Simulation summary

Within PET-OMAD-S (machine-learned potential), Al3Ga3N4P2 (Amm2) (remark: doubtful: it includes the strain energy of another functional's geometry) is found to have a ΔE_f of -0.3 eV/atom.